Simulation summary

At the r²SCAN+rVV10 level, the clean (10-10) surface of GaN following HBr adsorption to a coverage of 1.0 molecules/nm² (cell area 0.99 nm²) shows a back-bond scission count per cell of 0.
At the r²SCAN-D4//ωB97X-D3(BJ) level, the gas-phase dissociation SbCl3(OMe2) → SbCl3 + Me2O (remark: not checked against measurements) shows a dissociation energy at 0 K of 0.38 eV.